First-principles data

Within Stillinger-Weber (force field), ordered Cd0.5Zn0.5Se0.875Te0.125 in #156 is found to have a C44 of 22.41 GPa, a ν_VRH of 0.298, a v_L (polycrystal) of 4.159 km/s, a speed of sound (shear waves, polycrystal) of 2.233 km/s and a θ_D from elastic constants of 251.5 K. AgIrS2 in P-3m1 was studied in HISS, where its C44 equals -2.04 GPa. Ge2Pt2Ru5Si2 in #156 was studied in PET-OMat-S (machine-learned potential), where its C44 equals 9.84 GPa and its ν_VRH equals 0.431. L12 AgCu3 in #221 was studied in PBEsol, where its C44 equals 77.33 GPa, its ν_VRH equals 0.347, its v_L (polycrystal) equals 4.744 km/s, its speed of sound (shear waves, polycrystal) equals 2.293 km/s and its θ_D from elastic constants equals 328.7 K. Within MACE-MPA-0 (machine-learned potential), CrRh9V2 in #123 is found to have a C44 of 181.2 GPa, a ν_VRH of 0.256, a v_L (polycrystal) of 6.543 km/s, a speed of sound (shear waves, polycrystal) of 3.746 km/s and a θ_D from elastic constants of 515.0 K. Within PET-OMat-S (machine-learned potential), Mo2Ti in #194 is found to have a C44 of 44.12 GPa, a ν_VRH of 0.372, a v_L (polycrystal) of 5.769 km/s, a speed of sound (shear waves, polycrystal) of 2.604 km/s and a θ_D from elastic constants of 340.7 K. Al4RhRu2 in #166 was studied in MACE-MPA-0 (machine-learned potential), where its C44 equals 41.34 GPa, its ν_VRH equals 0.322, its v_L (polycrystal) equals 6.161 km/s, its speed of sound (shear waves, polycrystal) equals 3.157 km/s and its θ_D from elastic constants equals 427.8 K. Cs2I6Mo in #164 was studied in SevenNet-0 (machine-learned potential), where its C44 equals 1.14 GPa, its ν_VRH equals 0.347, its v_L (polycrystal) equals 1.532 km/s, its speed of sound (shear waves, polycrystal) equals 0.741 km/s and its θ_D from elastic constants equals 68.12 K. Al7Mo6 in #166 was studied in PET-OMat-S (machine-learned potential), where its C44 equals 70.74 GPa, its ν_VRH equals 0.263, its v_L (polycrystal) equals 6.601 km/s, its speed of sound (shear waves, polycrystal) equals 3.743 km/s and its θ_D from elastic constants equals 502.0 K. Within SevenNet-l3i5 (machine-learned potential), ordered Hf3Zr0.5Ti0.5O in #123 is found to have a C44 of 38.48 GPa, a ν_VRH of 0.347, a v_L (polycrystal) of 3.863 km/s, a speed of sound (shear waves, polycrystal) of 1.871 km/s and a θ_D from elastic constants of 240.3 K. BiCaSbZn in #139 was studied in PET-OMat-S (machine-learned potential), where its C44 equals 17.29 GPa, its ν_VRH equals 0.322, its v_L (polycrystal) equals 3.079 km/s, its speed of sound (shear waves, polycrystal) equals 1.579 km/s and its θ_D from elastic constants equals 175.6 K. O6TaTiV2 in #146 was studied in MACE-MPA-0 (machine-learned potential), where its C44 equals 76.10 GPa, its ν_VRH equals 0.357, its v_L (polycrystal) equals 6.525 km/s, its speed of sound (shear waves, polycrystal) equals 3.075 km/s and its θ_D from elastic constants equals 459.1 K. Within PET-MAD-S 1.6 (machine-learned potential), Ag6As2Sr in #123 is found to have a C44 of 23.56 GPa, a ν_VRH of 0.356, a v_L (polycrystal) of 3.476 km/s, a speed of sound (shear waves, polycrystal) of 1.644 km/s and a θ_D from elastic constants of 202.9 K. Within PET-OMAD-S+D3(BJ) (machine-learned potential), Br2GeLu2 in #164 is found to have a C44 of 12.53 GPa and a ν_VRH of 0.308. NiOsSc2 in #123 was studied in PET-OMat-S (machine-learned potential), where its C44 equals 47.92 GPa, its ν_VRH equals 0.306, its v_L (polycrystal) equals 4.810 km/s, its speed of sound (shear waves, polycrystal) equals 2.544 km/s and its θ_D from elastic constants equals 333.5 K. ScTiP2 in R-3m (on the lattice of ScHfP2) was studied in MACE-MPA-0 (machine-learned potential), where its C44 equals 79.40 GPa, its ν_VRH equals 0.137, its v_L (polycrystal) equals 6.743 km/s, its speed of sound (shear waves, polycrystal) equals 4.374 km/s and its θ_D from elastic constants equals 545.4 K. In4Sb2SeSn in #121 was studied in vdW-DF-C09, where its C44 equals 21.96 GPa, its ν_VRH equals 0.314, its v_L (polycrystal) equals 3.381 km/s, its speed of sound (shear waves, polycrystal) equals 1.762 km/s and its θ_D from elastic constants equals 180.6 K. Within PET-OMat-S (machine-learned potential), ordered Rb0.5Na0.5PbBi in #156 is found to have a C44 of 8.54 GPa, a ν_VRH of 0.300, a v_L (polycrystal) of 1.967 km/s, a speed of sound (shear waves, polycrystal) of 1.052 km/s and a θ_D from elastic constants of 102.2 K. Within r2SCAN, Cu3InO12V4 in #204 is found to have a C44 of 86.42 GPa, a maximum atom-resolved spin moment of 0.922 μ_B, a ν_VRH of 0.324, a v_L (polycrystal) of 7.785 km/s, a speed of sound (shear waves, polycrystal) of 3.970 km/s and a θ_D from elastic constants of 622.5 K. Zr3Ru2Cu in P4/mmm was studied in MACE-MPA-0 (machine-learned potential), where its C44 equals 39.97 GPa, its ν_VRH equals 0.358, its v_L (polycrystal) equals 4.973 km/s, its speed of sound (shear waves, polycrystal) equals 2.341 km/s and its θ_D from elastic constants equals 301.3 K. Within PET-OMat-S (machine-learned potential), Al5Cu3Ru in #119 is found to have a C44 of 47.74 GPa, a ν_VRH of 0.361, a v_L (polycrystal) of 5.547 km/s, a speed of sound (shear waves, polycrystal) of 2.591 km/s and a θ_D from elastic constants of 346.6 K. Within MACE-MPA-0 (machine-learned potential), ErPS4 in #141 is found to have a C44 of 23.15 GPa, a ν_VRH of 0.349, a v_L (polycrystal) of 4.071 km/s, a speed of sound (shear waves, polycrystal) of 1.960 km/s and a θ_D from elastic constants of 228.8 K. HfTaW2 in #225 was studied in PBEsol, where its C44 equals 78.04 GPa, its ν_VRH equals 0.349, its v_L (polycrystal) equals 4.310 km/s, its speed of sound (shear waves, polycrystal) equals 2.075 km/s and its θ_D from elastic constants equals 269.5 K. Within rigid-ion Morse (force field), Mg2NiO3 in #164 is found to have a C44 of 103.4 GPa, a ν_VRH of 0.250, a v_L (polycrystal) of 8.333 km/s, a speed of sound (shear waves, polycrystal) of 4.809 km/s and a θ_D from elastic constants of 752.9 K.